Calculated properties

At the DFT-r2SCAN level, a molybdenum dopant on a tantalum site (MoTa) in Ta2C (#164) (chemical potentials bounded by the elemental phases or spontaneous vacancy formation, competing compounds not considered) (remark: not checked against measurements) shows a solution energy (Ta-rich, Mo from bulk Mo) of 0.96 eV and a solution energy (C-rich, Mo from bulk Mo) of -0.14 eV. According to r2SCAN+rVV10 on r2SCAN geometries, rhodium interstitial in amorphous Si3N4 (charge +1, Fermi level at the gap centre, ⟨lowest-energy site⟩ averaged over the simulation cells) (remark: not checked against measurements; a learned potential made the glass; the guest binds to a flaw of the glass in some cells) has a solution energy (against bulk Rh) of 1.91 eV and a solution energy (against a free Rh atom) of -3.88 eV. At the rev-vdW-DF2 on r2SCAN+rVV10 geometries level, one Xe atom in P-doped amorphous SiO2 (PSG) with eight Si atoms for every P atom (simulation cell Si32P4O74) (lowest-energy solute site in one amorphous cell, centred 3.23 Å from the nearest atom of the solute-free host, minimum solute–host separation r(Xe–O) = 3.30 Å) (remark: not checked against measurements; the glass is a bond-switching model) shows a solution energy (from the free gas, negative if bound) of -0.25 eV. According to optB86b-vdW on r2SCAN geometries, a gallium dopant on an aluminum site (GaAl) in ScAl3 (#221) (remark: not checked against measurements) has a solution energy (against bulk Ga and bulk Al) of -0.06 eV.